Within DFT-r2SCAN, CsRbK2Cd4As4 (space group C2/m) (+2.4% uniaxial strain along [001]) is found to have a lattice parameter along the a axis of 22.65 Å, a b-axis lattice constant of 4.519 Å, a unit-cell edge length c of 8.071 Å, a density of 4.503 g/cm3, a ⟨dNN⟩ of 2.995 Å and a shortest Rb–X distance (X in the first shell) of 3.788 Å.

TlSbTeO6 (space group P312) (+1% biaxial strain in the (0001) plane) was studied in DFT-r2SCAN, where its lattice parameter along the a axis equals 5.313 Å, its unit-cell edge length c equals 6.215 Å, its density equals 6.008 g/cm3, its ⟨dNN⟩ equals 2.060 Å, its shortest Te–X distance (X in the first shell) equals 1.951 Å and its maximum distance from Te to its first-shell neighbors equals 1.951 Å.

In3Ga3SSe5 (space group Cm) was studied in r²SCAN+D3(BJ), where its lattice parameter along the a axis equals 16.79 Å, its b-axis lattice constant equals 3.846 Å, its unit-cell edge length c equals 12.05 Å, its density equals 5.086 g/cm3, its ⟨dNN⟩ equals 2.487 Å and its interaxial angle β in the conventional cell equals 124.6 °.

Mo3WSSe7 (space group Pm) was studied in r²SCAN+rVV10, where its lattice parameter along the a axis equals 5.693 Å, its b-axis lattice constant equals 3.288 Å, its unit-cell edge length c equals 13.04 Å, its density equals 7.186 g/cm3, its ⟨dNN⟩ equals 2.496 Å and its interaxial angle β in the conventional cell equals 90.03 °.

Within DFT-r2SCAN, V2Pd3 (space group I4/mmm) is found to have a lattice parameter along the a axis of 2.699 Å, a unit-cell edge length c of 19.33 Å, a density of 9.931 g/cm3 and a ⟨dNN⟩ of 2.658 Å.

Within rVV10, WTiSe3Te (space group P3m1) (-3% biaxial strain in the (0001) plane) is found to have a lattice parameter along the a axis of 3.358 Å, a unit-cell edge length c of 27.32 Å, a density of 7.419 g/cm3, a ⟨dNN⟩ of 2.626 Å, a shortest Te–X distance (X in the first shell) of 2.795 Å and a maximum distance from Te to its first-shell neighbors of 2.803 Å.

Ca3Cd2P4 (space group C2/m) was studied in DFT-r2SCAN, where its lattice parameter along the a axis equals 15.35 Å, its b-axis lattice constant equals 4.232 Å, its unit-cell edge length c equals 6.717 Å, its density equals 3.875 g/cm3, its ⟨dNN⟩ equals 2.628 Å and its interaxial angle β in the conventional cell equals 112.9 °.

Within DFT-r2SCAN, Cs2Pd2PtSe4 (space group Fmmm) (-1.5% biaxial strain in the (010) plane) is found to have a lattice parameter along the a axis of 6.422 Å, a b-axis lattice constant of 11.50 Å, a unit-cell edge length c of 14.19 Å, a density of 6.274 g/cm3, a ⟨dNN⟩ of 2.759 Å and a shortest Cs–X distance (X in the first shell) of 3.761 Å.

Within DFT-r2SCAN, Sr6SiGeO2 (space group Imm2) is found to have a lattice parameter along the a axis of 7.112 Å, a b-axis lattice constant of 10.09 Å, a unit-cell edge length c of 7.152 Å, a density of 4.262 g/cm3, a ⟨dNN⟩ of 2.671 Å and a shortest Ge–X distance (X in the first shell) of 3.170 Å.

Within DFT-r2SCAN, As4SiS8 (space group F-43m) is found to have a lattice parameter along the a axis of 10.49 Å, a density of 3.358 g/cm3, a ⟨dNN⟩ of 2.310 Å, a shortest S–X distance (X in the first shell) of 2.135 Å and a maximum distance from S to its first-shell neighbors of 2.419 Å.

NaLiMgS2 (space group P3m1) was studied in DFT-r2SCAN, where its lattice parameter along the a axis equals 4.050 Å, its unit-cell edge length c equals 6.804 Å, its density equals 2.034 g/cm3 and its ⟨dNN⟩ equals 2.501 Å.

NaAgLiSb (space group P63mc) was studied in DFT-r2SCAN, where its lattice parameter along the a axis equals 4.808 Å, its unit-cell edge length c equals 8.791 Å, its density equals 4.899 g/cm3, its ⟨dNN⟩ equals 2.864 Å, its shortest Na–X distance (X in the first shell) equals 2.902 Å and its maximum distance from Na to its first-shell neighbors equals 3.686 Å.